First-principles data

At the PET-OMat-S+D3(BJ) (machine-learned potential) level, $\mathrm{Cd_{Hg}}$ in tetragonal AgHg$_{2}$TlS$_{4}$ [I$\bar{4}$2m] (1 in 8) shows an energy of substitution of -0.94 eV. At the PBEsol level, neutral $\mathrm{V_{Cu}}$ (6-fold site) in cubic MgCu$_{5}$ [F$\bar{4}$3m] (48-atom cell, Cu-rich) shows a defect formation enthalpy ΔH$_{f}$ of 0.96 eV.